According to r2SCAN, Ce2Zn6Ge3 (space group P-62m) has a real part of the dielectric constant at a wavelength of 633 nm of 13 and an imaginary relative permittivity (2nk) at 633 nm of 33.